First-principles data

We ran DFT-r2SCAN on CaMgZnF6 (P-31c, no. 163) and found that its root mean square atomic displacement (Ca, ∥ c, 298 K) is 0.080 Å, its root-mean-square displacement of calcium perpendicular to the c axis at 298 K is 0.092 Å, its root mean square atomic displacement (Mg, ∥ c, 298 K) is 0.099 Å, its root-mean-square displacement of magnesium perpendicular to the c axis at 298 K is 0.083 Å, its root mean square atomic displacement (Zn, ∥ c, 298 K) is 0.104 Å and its root-mean-square displacement of zinc perpendicular to the c axis at 298 K is 0.083 Å.
When p-type carriers in MgAl2SiN4 (I-42m, no. 121) is calculated with HSE06 + SOC, the absolute Seebeck coefficient S(T = 600 K) at doping level N = 1e+18 cm⁻³ is 832 uV/K, the absolute Seebeck coefficient S(T = 600 K) at doping level N = 1e+19 cm⁻³ is 633 uV/K, the absolute Seebeck coefficient S(T = 600 K) at doping level N = 1e+20 cm⁻³ is 435 uV/K and the absolute Seebeck coefficient S(T = 600 K) at doping level N = 1e+21 cm⁻³ is 238 uV/K.
We ran HSE06 + SOC on p-type carriers in SiO2 (silica) (P6_222, no. 180) and found that its absolute Seebeck coefficient S(T = 900 K) at doping level N = 1e+18 cm⁻³ is 874 uV/K, its absolute Seebeck coefficient S(T = 900 K) at doping level N = 1e+19 cm⁻³ is 676 uV/K, its absolute Seebeck coefficient S(T = 900 K) at doping level N = 1e+20 cm⁻³ is 478 uV/K and its absolute Seebeck coefficient S(T = 900 K) at doping level N = 1e+21 cm⁻³ is 279 uV/K.
When Ca3InP3 (Pnma, no. 62) is calculated with DFT-r2SCAN, the ΔE_hull is 0.0 meV per atom, the atomization energy per atom is 3.85 eV per atom and the density is 3.22 g/cc. Experiment gives it a density of 3.25 g/cm³ (orthorhombic, X-ray density).
When Sc2SeO6 (P321, no. 150) (for T = 300 K) is calculated with DFT-r2SCAN, the third-order force as a percentage of the second-order force for classical thermal displacements is 12, the Γ_4ph as a percentage of Γ_total for heat-carrying phonons is 3 and the 100 × κ_C/(κ_P + κ_C) is 10.
We ran HSE06 + SOC on electrons in Ba3SrS4 (Cmmm) and found that its absolute Seebeck coefficient S(T = 900 K) at doping level N = 1e+18 cm⁻³ is -643 uV/K, its absolute Seebeck coefficient S(T = 900 K) at doping level N = 1e+19 cm⁻³ is -446 uV/K, its absolute Seebeck coefficient S(T = 900 K) at doping level N = 1e+20 cm⁻³ is -252 uV/K and its absolute Seebeck coefficient S(T = 900 K) at doping level N = 1e+21 cm⁻³ is -93 uV/K.
We ran DFT-r2SCAN on double perovskite Sr2LuRuO6 (for T = 600 K) and found that its lattice component of thermal conductivity (κ_l) is 1.9 W/(m·K), its isotope-pure lattice thermal conductivity (LTC) is 1.9 W/(m·K), its polycrystalline lattice thermal conductivity (100 nm grain size) is 1.6 W/(m·K), its phononic thermal diffusivity is 0.64 mm²/s, its C_V per unit volume is 2.93 MJ/(m³ K) and its specific-heat-weighted anharmonic phonon linewidth in percent of frequency is 6.1.
When YNiGa4 (Cmcm) is calculated with DFT-r2SCAN, the unscreened plasma energy ħω_pl is 4.8 eV, the rms electron speed at E_F is 0.69 ×10⁶ m/s, the spin-summed density of states at the Fermi energy is 0.31 per eV per atom, the electron–phonon mass-enhancement parameter λ is 0.45, the transport EPC parameter is 0.47 and the energy below which phonons contribute 50% of the transport coupling constant λ_tr is 13 meV.
When NiCo(TeO3)2 (C2, no. 5) (for T = 300 K) is calculated with r2SCAN+U, the phonon thermal conductivity along the a axis is 3.4 W/(m·K), the lattice thermal conductivity κ_l in the b direction is 1.6 W/(m·K) and the κ_ph ∥ c is 2.7 W/(m·K).
We ran DFT-r2SCAN on Na4P2S6 (sodium hexathiohypodiphosphate) (C2/m, no. 12) and found that its average frequency weighted by the Na partial VDOS is 148 cm^-1, its average frequency weighted by the P partial VDOS is 412 cm^-1 and its average frequency weighted by the S partial VDOS is 229 cm^-1.
When BaSrMgSi2O7 (P2_1, no. 4) is calculated with DFT-r2SCAN (remark: signs depend on the cell's orientation), the piezoelectric strain tensor component d34 is -0.4 pC/N and the piezoelectric strain tensor component d36 is 1.7 pC/N.
When CuAlBr4 (copper(I) tetrabromoaluminate) (P-42c, no. 112) is calculated with DFT-r2SCAN, the n (E ⊥ c) is 1.857 and the refractive index for light polarized along the c axis is 1.903.